crystal  symmetry  functional  formation energy [eV/atom]
Mg2CdSnSe4  C2  DFT-r2SCAN  -0.94